- MnS in R-3m, Sb substituting for S, 1 in 14: HSE06 hybrid DFT (remark: doubtful: the moment doesn't fit the electron count, so bands are partly filled on this k-mesh) calculated widest gap in the density of states around EF 1.513 eV, calculated gap between the highest occupied and lowest unoccupied levels 0.000 eV, total spin moment per cell 0.500 Bohr magnetons, maximum site-projected spin moment 4.359 Bohr magnetons
- monoclinic RbTaO3 in C2/m, N substituting for O (site 2 of 4), 8.33% N: DFT (PBE) calculated widest gap in the density of states around EF 2.198 eV, calculated gap between the highest occupied and lowest unoccupied levels 0.736 eV
- zinc-blende MgSe in F-43m, neutral Se interstitial, 32-atom cell: HSE06@PBE calculated widest gap in the density of states around EF 2.945 eV, calculated gap between the highest occupied and lowest unoccupied levels 2.945 eV [lab value: undoped MgSe (zinc blende, F-43m): band gap 4.05 eV (300 K)]
- rhombohedral InAlPAs in R3m: PBE+U calculated widest gap in the density of states around EF 1.264 eV, calculated gap between the highest occupied and lowest unoccupied levels 1.264 eV